According to RPBE, Al diffusing through the bulk of bcc Mo (remark: the same calculation in r2SCAN missed its lab check) has a migration energy of the substitutional aluminum–molybdenum vacancy complex of 1.31 eV.